Formula & Case & Functional & Remark & Result \\
\hline
SrZr$_x$Ge$_{1-x}$O$_3$ (x = 0.25)/Sr$_x$Pb$_{1-x}$TiO$_3$ (x = 0.5) heterojunction, pseudomorphic on SrTiO$_3$(001) & - & a dielectric-dependent hybrid + SOC & this method failed a lab check: barrier for electrons & conduction band step from SrZr$_{0.25}$Ge$_{0.75}$O$_3$ to Sr$_{0.5}$Pb$_{0.5}$TiO$_3$ -1.023 eV \\
NiSi$_{0.5}$Ge$_{0.5}$(010) contact on Si$_{0.5}$Ge$_{0.5}$(001) with As at the Ge or Si site of the interface & 1.62×10¹⁴ per cm² & DFT (r2SCAN) & a nearly equal site gives another shift; an idealized interface; this method failed its lab check & Δφ$_{Bn}$, doped minus clean interface -0.14 eV \\